We ran r2SCAN on Sr$_{2}$CeOsO$_{6}$ (space group P2$_{1}$/c) and found that its calculated E$_{gap}$ is 0.14 eV.
We ran r2SCANh on PbGe$_{51}$ (space group P1) and found that its calculated E$_{gap}$ is 0.76 eV.
We ran HSE06 on hexagonal ThTl₂F₆ (space group P6̄2m) and found that its calculated lowest direct bandgap is 4.71 eV and its calculated fundamental gap including spin–orbit effects is 4.55 eV.
When corundum-type Mg$_{4}$Ta$_{2}$O$_{9}$ is calculated with r2SCAN, the calculated E$_{gap}$ is 4.85 eV.